formula  symmetry  case  functional  remark  result
monolayer MoS2 with F substituting for S at 1.4 per nm²  -  recoil ejection of Mo from the surface, out-of-plane outward kick to Mo, recoil energy 17.59 eV, surface bonds 5 Mo-S and 1 Mo-F, 1.58 Å below the highest atom, 1.40 nm² cell, T 0 K, one MD run  r2SCAN molecular dynamics  -  greatest force pulling the Mo back 13.34 eV/Å; rise of the Mo at the greatest force 0.70 Å; angle of its flight from the normal (as the Mo comes clear) 30 degrees; kinetic energy of its lateral motion (as the Mo comes clear) 0.11 eV; kinetic energy of the slab (as the Mo comes clear) 3.70 eV; largest displacement in the slab (as the Mo comes clear) 0.73 Å
transition state of the gas-phase abstraction Rh(MeCp)(chd) + Br → Rh(cyclo[C(CH2)CHCHCHCH])(chd) + HBr  -  doublet path; chd: 1,3-cyclohexadiene  ωB97X-D3(BJ)  -  magnitude of the imaginary frequency 180 cm-1; total Hirshfeld charge on the first reactant's atoms 0.21 e; net spin population on the first reactant's atoms 0.83
RhAl  Pm-3m, no. 221  Mo diffusing by the vacancy mechanism, on the Rh sublattice, in a pair with one Rh vacancy  RPBE on r2SCAN geometries  the same calculation in r2SCAN missed its lab check  activation energy of diffusion at a fixed vacancy concentration 3.27 eV
alpha-Al2O3  -  N on the O site adjacent to the Cu interstitial, charge +1, C1 symmetry, atom: the defect's N, with 4 Al and 1 Cu as neighbours  RPBE at r2SCAN's lattice  -  single-atom (Einstein) wavenumber (stiffest axis, with all other atoms held, 80-site cell, one k-point) 746 cm-1